Calculated properties

Formula & System & Method & Remark & Result \\
\hline
(In, F)-codoped TiO2 in the α-PbO2 structure (1 In_Ti + 1 F_O in 16 f.u.) & lowest arrangement found, stress-free, space group P1 & HSE06 on r²SCAN+rVV10 geometries & not checked against measurements; the α-PbO2-type cell's phonons weren't tested & calculated VBM–CBM gap 4.25 eV \\
ZnO (wurtzite), Co content 8.33% of cation sites & stress-free, one quasi-random Zn44Co4O48 cell & hybrid DFT (HSE06) & this method missed its lab check & calculated VBM–CBM gap (counting any defect levels) 1.95 eV \\